Computed values

Na2Ag3Zn (R-3m); r2SCAN; ρλ product along the least favorable axis: 20.2 ×10⁻¹⁶ Ω m²
tetragonal Ca1 Rh2 Sc1 (P4/mmm); r2SCAN; electric field gradient Vzz at Ca: -1.55 ×10²¹ V/m²; Ca-site field-gradient asymmetry parameter: 0.00; Ca quadrupolar coupling constant CQ (absolute value): 1.53 MHz; Ca NQR frequency ν_NQR (highest line): 0.329 MHz; electric field gradient Vzz at Sc: 0.88 ×10²¹ V/m²; Sc-site field-gradient asymmetry parameter: 0.00
orthorhombic Am1 Ca1 Fe1 O4 (Cmc21); r²SCAN+U shifted to the HSE06 gap; refractive index in the long-wavelength limit: 2.13; clamped-ion dielectric permittivity ε(∞): 4.52; n at 589 nm: 2.23; Δn(λ → ∞): 0.080; double refraction for 589 nm light: 0.117; constringence: 9.6
triclinic C9H10Cl2CuN2 (P-1); r²SCAN+rVV10; E_f: -0.10 eV atom⁻¹
Pt8Ga2As (P4/mmm); r2SCAN; interband ε2 averaged over 800–2500 nm: 30
triclinic C13H15FN2O3 (P-1); HSE06; calculated minimum vertical gap between the valence and conduction bands: 3.46 eV; calculated band gap with SOC: 3.46 eV
orthorhombic Cl4 Cs1 K2 Li1 (Cmcm); HSE06; calculated bandgap: 6.47 eV
monoclinic Fe1 Li2 O3 (C2/m); r²SCAN+U shifted to the HSE06 gap; RI at 589 nm (26° from the c axis): 2.13; n(589 nm) at 49° from the a axis: 2.69; refractive index along the b axis at 589 nm: 2.90